DFT results

arsenopyrite-type FeSbS by r2SCAN+rVV10 → E_form -0.29 eV per atom